SiH2I2 adsorbed on Si-terminated tetragonal WSi2(112) precovered with 4.0 N(CH3)2 per nm², 1.24 nm² cell by r²SCAN+rVV10//rev-vdW-DF2 (remark: the same calculation in rev-vdW-DF2 missed its lab check on clean surfaces) => adsorbate binding energy (negative = attractive) -0.42 eV, change in adsorbate binding energy from the clean surface (positive = weakened, negative = strengthened) 0.24 eV
CO adsorbed on TiN(111) terminated by a complete F layer on the sites of the next N layer, molecularly adsorbed at 1.08 per nm² by vdW-DF2 (remark: not checked against measurements; an idealized termination; a bond of the surface opens) => electronic adsorption energy ΔE_ads, exothermic negative 0.72 eV
Sc(N(CH3)2)3 adsorbed on Al/Sc-terminated Al3Sc(111) precovered with 10.3 H per nm², 2.03 nm² cell by RPBE//rev-vdW-DF2 (remark: the same calculation in rev-vdW-DF2 missed its lab check on clean surfaces; the surface itself rearranges) => adsorbate binding energy (negative = attractive) -0.20 eV, change in adsorbate binding energy from the clean surface (positive = weakened, negative = strengthened) 0.55 eV
H2 adsorbed on Mo(110) precovered with 2.3 acac per nm², 1.75 nm² cell, acac: acetylacetonate by optB88-vdW//rev-vdW-DF2 (remark: the same calculation in rev-vdW-DF2 missed its lab check on clean surfaces; the layer has a lower arrangement that the search missed) => adsorbate binding energy (negative = attractive) -0.23 eV
SiH3Cl adsorbed on Si-terminated NiSi2(111) precovered with 1.7 PF3 per nm², 1.15 nm² cell by optB88-vdW//rev-vdW-DF2 (remark: the same calculation in rev-vdW-DF2 missed its lab check on clean surfaces) => adsorbate binding energy (negative = attractive) -0.42 eV, change in adsorbate binding energy from the clean surface (positive = weakened, negative = strengthened) -0.06 eV
adsorbed hexafluoro-1,3-butadiene on a bare Pd(111) surface, molecularly adsorbed at 0.95 per nm² by vdW-DF2 (remark: the same calculation in r2SCAN+rVV10 missed its lab check) => electronic adsorption energy ΔE_ads, exothermic negative -0.98 eV
SiH2(NHtBu)2 adsorbed on W(110), with half a layer of O in threefold hollows (2×1), coverage 0.59 per nm², intact by vdW-DF2 (remark: not checked against measurements; at best metastable, as a reacted form is lower in r2SCAN+rVV10) => electronic adsorption energy ΔE_ads, exothermic negative -0.95 eV
MeOH adsorbed on Ge(111), with one H on each top Ge atom, coverage 0.80 per nm², intact by r²SCAN+rVV10 (remark: not checked against measurements) => electronic adsorption energy ΔE_ads, exothermic negative -0.21 eV
Pt(CH₂CHCH₂)₂ adsorbed on Si-terminated PtSi(011) (axes b < a < c) with 5.7 I per nm² adsorbed beforehand, lateral cell area: 1.58 nm² by rev-vdW-DF2 (remark: this method missed its lab check on clean surfaces; the surface itself rearranges; the layer rearranges into a higher form than its reference, and a lower one may exist; an adsorbed state may be short-lived) => adsorbate binding energy (negative = attractive) -0.72 eV, change in adsorbate binding energy from the clean surface (positive = weakened, negative = strengthened) 3.16 eV
CH₄ adsorbed on Ir(211) with a precoverage of 8.2 CH₃ nm⁻², lateral cell area: 1.09 nm² by r²SCAN+rVV10//rev-vdW-DF2 (remark: the same calculation in rev-vdW-DF2 missed its lab check on clean surfaces) => adsorbate binding energy (negative = attractive) -0.15 eV, change in adsorbate binding energy from the clean surface (positive = weakened, negative = strengthened) 0.21 eV
Al(acac)Cl₂ on the Al-terminated NiAl(100) slab, acac: acetylacetonate by rev-vdW-DF2 (remark: this method missed its lab check; an adsorbate has partly split) => adsorbate binding energy (negative = attractive) -3.55 eV, formation energy referenced to solid Al and gas-phase CH₄, H₂O, HCl and H₂ -2.46 eV
SiH3Cl adsorbed on Si-terminated C54-TiSi2(111) precovered with 15.4 F per nm², 1.36 nm² cell by RPBE//rev-vdW-DF2 (remark: the same calculation in rev-vdW-DF2 missed its lab check on clean surfaces; the surface itself rearranges; the layer rearranges into a lower form than its reference; the layer has a lower arrangement that the search missed; may include a further rebuilding of the surface) => adsorbate binding energy (negative = attractive) 0.09 eV
Si(OEt)4 adsorbed on bare Cu(100), molecularly adsorbed at 0.99 per nm² by r²SCAN+rVV10 (remark: this method missed its lab check) => electronic adsorption energy ΔE_ads, exothermic negative -1.52 eV
GaMe3 adsorbed on GaAs(100)-(2×2), ending in As dimers with one H each, molecularly adsorbed at 0.78 per nm² by ωB97M-V//r²SCAN+rVV10 (remark: not checked against measurements) => electronic adsorption energy ΔE_ads, exothermic negative -0.82 eV
SiH₃N(CH₃)₂* on Ni/Si-terminated NiSi(111) bearing 1.9 pre-adsorbed 1-dimethylamino-2-propoxide (dmap) ligands per nm², 1.54 nm² cell, dmap: 1-dimethylamino-2-propoxide by optB88-vdW//rev-vdW-DF2 (remark: the same calculation in rev-vdW-DF2 missed its lab check on clean surfaces; an adsorbed state may be short-lived; the layer has a lower arrangement that the search missed) => adsorbate binding energy (negative = attractive) -1.11 eV
HI_ad on the Si termination of tetragonal MoSi₂(112) already bearing I adatoms at an areal density of 5.6 nm⁻², lateral cell area: 1.24 nm² by rev-vdW-DF2 (remark: this method missed its lab check on clean surfaces; the surface itself rearranges; the search may have missed a lower arrangement of the layer) => adsorbate binding energy (negative = attractive) -0.23 eV
Co(Me-amd)2 adsorbed on Si-terminated CoSi2(111) precovered with 5.4 CH3 per nm², 1.49 nm² cell, Me-amd: N,N'-dimethylacetamidinate by RPBE//rev-vdW-DF2 (remark: the same calculation in rev-vdW-DF2 missed its lab check on clean surfaces; the surface itself rearranges; an adsorbed state may be short-lived) => adsorbate binding energy (negative = attractive) 0.82 eV, change in adsorbate binding energy from the clean surface (positive = weakened, negative = strengthened) 2.61 eV
adsorbed H₂ on a bare monoclinic HfO₂ (001) surface, molecularly adsorbed at 0.95 per nm² by r²SCAN+rVV10 (remark: the surface is metastable, as it has a lower form) => electronic adsorption energy ΔE_ads, exothermic negative -0.27 eV
Ru(CH2CHCHCH2)(PhEt) adsorbed on Ru(0001) precovered with 5.0 O per nm², 1.59 nm² cell, PhEt: ethylbenzene by r²SCAN+rVV10//rev-vdW-DF2 (remark: the same calculation in rev-vdW-DF2 missed its lab check on clean surfaces; a pose with a barely broken bond is lower; an adsorbed state may be short-lived) => adsorbate binding energy (negative = attractive) -3.14 eV
Pt(MeCp)Me3 adsorbed on bare Cu2O(111), molecularly adsorbed at 0.81 per nm² by rev-vdW-DF2//r²SCAN+rVV10 (remark: not checked against measurements; partly dissociated, with a bond stretched by over 18%) => electronic adsorption energy ΔE_ads, exothermic negative -1.20 eV
adsorbed N atom on α-cristobalite SiO₂(101) with 4.9 NH₂ per square nanometre, coverage of 0.61 × 10¹⁴ cm⁻² by RPBE-D3//r²SCAN+rVV10 (remark: not checked against measurements; the surface is metastable, as it has a lower form; at best metastable, as a reacted form is lower in r2SCAN+rVV10) => electronic adsorption energy ΔE_ads, exothermic negative -0.50 eV, E_ads (vs. ½ N₂) 4.56 eV
cyclo[CH2CH2CH2CH2CHCH] adsorbed on Si/Ti-terminated Ti5Si3(0001) by RPBE//rev-vdW-DF2 (remark: the same calculation in rev-vdW-DF2 missed its lab check; the program warned about an electronic state) => adsorbate binding energy (negative = attractive) -0.32 eV, formation energy referenced to gas-phase CH₄ and H₂ 5.70 eV
ethanethiol on the bare NiO(100) surface, molecularly adsorbed at 0.73 per nm² by RPBE-D3//r²SCAN+rVV10 (remark: not checked against measurements; no Hubbard U) => electronic adsorption energy ΔE_ads, exothermic negative -0.96 eV
Al(CH₃CH(CH₂)CH₃)2(EtCp) adsorbed on Al/Ru-terminated RuAl(110) by r²SCAN+rVV10//rev-vdW-DF2 (remark: the same calculation in rev-vdW-DF2 missed its lab check; an adsorbate's ring lies on the surface, and has nearly left its metal; some starts fell apart, so it may be short-lived; the slab's lower magnetic state isn't used) => adsorbate binding energy (negative = attractive) -3.98 eV, E_f [reference phases: Al(s), CH₄(g), H₂(g)] 9.57 eV